monoclinic ZrO2, F–Sr complex (F_O–Sr_Zr), charge 0, spin 1/2, on the O site with 3 Zr at a mean 2.09 Å, about C1 symmetry, nucleus: Zr with 7 O at 2.04 to 2.31 Å, 3.94 Å from the atom with the most spin
functional: r2SCAN on HSE06 geometries
remark: this charge is never the stable one; the isotropic part lacks core polarization; in a test radical the isotropic part was over 25% off the all-electron value
axial ⁹¹Zr hyperfine coupling b (A∥ = a + 2b): -4.16 MHz